Computed values

monoclinic C32H20Co2N2O8 in C2/m, monoclinic
functional: HSE06
calculated Eg (direct): 2.85 eV
calculated SOC-corrected band gap: 2.79 eV

monoclinic C7H9NOS in P2_1/c, monoclinic
functional: HSE06
calculated Eg (direct): 4.70 eV
calculated SOC-corrected band gap: 4.70 eV

monoclinic InK5Br6 in C2/m, monoclinic
functional: HSE06
calculated Eg (direct): 4.30 eV
calculated SOC-corrected band gap: 4.26 eV

rhombohedral PtBeF6 in R-3, rhombohedral
functional: HSE06
calculated Eg (direct): 4.49 eV
calculated SOC-corrected band gap: 4.45 eV
calculated minimum direct band gap with spin-orbit coupling: 4.46 eV